DFT results

tetragonal MnFe4B2P (space group I4/mcm, tetragonal); r2SCAN with spin-orbit coupling, self-consistent; self-consistent r2SCAN magnetocrystalline anisotropy constant K -0.20 MJ/m³; MCA energy per magnetic atom calculated self-consistently with r²SCAN -0.019 meV
orthorhombic iron platinum (space group Imma, orthorhombic); r2SCAN with spin-orbit coupling, self-consistent; self-consistent r2SCAN magnetocrystalline anisotropy constant K 9.48 MJ/m³; MCA energy per magnetic atom calculated self-consistently with r²SCAN 1.646 meV
TaFe3 (space group I-42d); r2SCAN with spin-orbit coupling, self-consistent; self-consistent r2SCAN magnetocrystalline anisotropy constant K 0.19 MJ/m³; MCA energy per magnetic atom calculated self-consistently with r²SCAN 0.021 meV
Mn2Tl3As2 (space group I4/mmm); r2SCAN with spin-orbit coupling, self-consistent; self-consistent r2SCAN magnetocrystalline anisotropy constant K 0.17 MJ/m³; MCA energy per magnetic atom calculated self-consistently with r²SCAN 0.089 meV
orthorhombic Fe2IrBe (space group Imma, orthorhombic); r2SCAN with spin-orbit coupling, self-consistent; self-consistent r2SCAN magnetocrystalline anisotropy constant K 0.64 MJ/m³; MCA energy per magnetic atom calculated self-consistently with r²SCAN 0.089 meV
V2MnBiPo2 (space group P-3m1); r2SCAN with spin-orbit coupling, self-consistent; self-consistent r2SCAN magnetocrystalline anisotropy constant K -4.93 MJ/m³; MCA energy per magnetic atom calculated self-consistently with r²SCAN -1.523 meV
monoclinic VPo2 (space group C2/m, monoclinic); r2SCAN with spin-orbit coupling, self-consistent; self-consistent r2SCAN magnetocrystalline anisotropy constant K 4.77 MJ/m³; MCA energy per magnetic atom calculated self-consistently with r²SCAN 2.539 meV